| Compound | Case | Functional | Remark | Result |
|---|---|---|---|---|
| lutetium-doped wurtzite GaN (33.3% of cation sites) | (0001) layer biaxially strained by +1%, one quasi-random Ga32Lu16N48 structure, one polar domain | r²SCAN+rVV10 | not checked against measurements | C11 253 GPa; C12 128 GPa; C13 118 GPa; C33 210 GPa; C44 76 GPa |
| unsupported 6-cation-layer HfO2 (001) slab cleaved from the tetragonal P42/nmc phase | orientation given for a 3.6 × 3.6 × 5.2 Å bulk cell, top and bottom each with 1 × (O exchanged for 2 Cl) per 25 Å² | one-shot HSE06 on r²SCAN+rVV10 orbitals and geometries | not checked against measurements; the film left that phase as it relaxed, and what it became depends on the search | area-normalized excess energy ΔE/2A (average of both faces, relative to the crystal and free HCl and H2O at 0 K) 0.633 J/m2; total energy referenced to the monoclinic (P21/c) bulk crystal and isolated HCl and H2O at T = 0 K 322.8 meV per cation; oxygen-to-chlorine substitution energy of the bare film per O replaced by 2 Cl (reactant HCl, byproduct H2O, negative if favorable) -1.110 eV |
| isolated system of one neutral lithium atom and one neutral tantalum atom | lowest-lying state found, measured from the free-atom dissociation limit | scalar-relativistic CCSD(T) | not checked against measurements | two-body interaction energy at 0.125 Å separation 9206.2 eV; two-body interaction energy at 0.15 Å separation 6572.5 eV; two-body interaction energy at 0.2 Å separation 3632.4 eV; two-body interaction energy at 0.25 Å separation 2196.1 eV; two-body interaction energy at 0.3 Å separation 1428.4 eV; two-body interaction energy at 0.35 Å separation 976.0 eV |
| initially bare Cu(100), after adsorbing 15.8 Cl per nm² | 1.01 nm² cell | r²SCAN+rVV10 | a rebuilt layer, which a real surface needn't reach | mean QTAIM (Bader) atomic charge of added Cl bonded to 3 Cu -0.55 e; d_Cl-Cu (avg.), added Cl bound to 3 Cu 2.331 Å |
| the gas-phase reaction SiF3(OtBu) → SiF2(OtBu) + F | - | PBE0-D3(BJ) | - | r(Si-F), leaving ligand, reactant geometry 1.577 Å; total Wiberg-Mayer bond index to the leaving ligand 0.67; compliance-based force constant of the bond that breaks 572 N/m; Σq_Bader over the atoms of the leaving ligand, reactant state -0.85 e; electronic dissociation energy with fragments kept at their geometries in the reactant 669 kJ mol⁻¹ |
| TiN(111), with a full layer of O in the places of the next N, after adsorbing 9.7 F per nm² | reaction 1/2 F2(g) → F(surface), surface area of 0.93 nm² per cell | r²SCAN+rVV10 | not checked against measurements; a rebuilt layer, which a real surface needn't reach | ΔEr averaged over coverage from 0 to this value -3.77 eV; ΔEr averaged over the coverage interval starting at 6.5 nm⁻² and ending at this coverage -3.70 eV |
| the aqueous cleavage of the Ti-O bond of Ti(OH)3-OSi(OH)3 (a cluster model of a silicate of Ti) by HCl | 3 further explicit waters, etchant at 1 mol/L, its parts already together, a path on which the metal first binds the new group | ωB97M-V/SMD//B3LYP-D4 | this method missed its lab check; the metal has fewer neighbors than in many solids, so may react far more easily than its film; the metal may hold too few waters; ωB97M-V's barriers on metals are below measured ones; forms with a further bridge, which can be much lower, were left out | activation free energy at 25 °C (largest rise from the reactants or any earlier minimum) 42.1 kJ mol⁻¹; log10(k_Eyring/s⁻¹) per bond at 25 °C with 1 mol/L pre-associated etchant 5.4 |
| gaseous Ti(NMe2)2⁻ | anion of: bis(dimethylamido)titanium | ωB97M-V//ωB97X-D3(BJ) | - | spin multiplicity of the ground state 2 |
| gas-phase dissociation PMe2Ph → PMePh + CH3 | - | PBE0-D3(BJ)//ωB97X-D3(BJ) | not checked against measurements | dissociation energy at 0 K 2.85 eV |
| Al in place of Hf paired with a vacancy of O at the 180° domain wall on (100) in polar orthorhombic (Pca21) HfO2 | with the tetragonal pattern reversed and the polar layers in register, charge +1, defect at (0, 0, 0) and (-0.25, -0.25, 0.25) of the non-polar parent's cell, 3-fold O site, one defect per 51 Å² of wall, wall moving with oxygen crossing the cation plane | LDA on r²SCAN+rVV10 geometries | not checked against measurements | domain-wall motion barrier without the defect, for the same wall area 0.124 eV |
| perovskite SrTiO3 with 1 Bi and 1 Na both substituting for Sr per 4 formula units | most stable configuration found, stress-free, Pm symmetry, pseudocubic setting (a ≤ b ≤ c) | PBEsol | not checked against measurements; the cell is polar, so this may be a frozen ferroelectric's response; omits the quantum motion that keeps real SrTiO3 non-polar; includes local shifts around the defects | polarization P from ionic displacements and formal charges 38.8 μC/cm² |
| freestanding 2H-phase WS2 monolayer with one S atom replaced by W under 2% in-plane biaxial compression | - | r²SCAN+rVV10 + spin-orbit coupling | the same atoms are lower as another defect; such values missed their lab check | (0/+1) CTL above the VBM 0.59 eV; (0/+1) CTL below the CBM 1.17 eV; CTL (+1/0) w.r.t. vacuum -5.07 eV; (-1/0) CTL above the VBM 1.62 eV; (-1/0) CTL below the CBM 0.14 eV; CTL (0/-1) w.r.t. vacuum -4.03 eV |
| YF3(010) | reaction Y(Me2amd)* + 2 F* → Y vacancy + YF2(Me2amd)(g) (Me2amd = N,N'-dimethylacetamidinate) at a top Y atom (originally bonded to 8 F), surface area of 1.66 nm² per cell | rev-vdW-DF2//r²SCAN+rVV10 | not checked against measurements | etch product desorption energy 4.88 eV |
| trifluoroacetylacetone (enol) adsorbed on α-cristobalite SiO2(101) with 4.9 single silanols per nm² | molecularly adsorbed at 0.61 per nm² | RPBE-D3//r²SCAN+rVV10 | the same calculation in r2SCAN+rVV10 missed its lab check | adsorption energy E_ads (negative = exothermic) -0.70 eV |
| amorphous In-Zn oxide (In:Zn = 1:1) | O atom (bonded to 2 In and 2 Zn; 3.35 Å from the defect) at interstitial H (charge -1; as a hydroxyl; nearest metals Zn at 2.7 Å, In at 2.7 Å, In at 2.8 Å, Zn at 2.8 Å and In at 3.0 Å) | r2SCAN | such values missed their lab check; a learned potential made the glass; it may ionize in a larger cell; metals trap two of the electrons, and in HSE06 such forms are almost never as stable as charge +1; includes a lasting rearrangement of the glass | ¹⁷O quadrupole coupling constant (C_Q) 1.83 MHz; asymmetry parameter η of the electric field gradient tensor 0.84 |
| gaseous Ru(acac)2(CO)⁺ | cation of: bis(acetylacetonato)(carbonyl)ruthenium | ωB97M-V//ωB97X-D3(BJ) | - | spin multiplicity of the ground state 2 |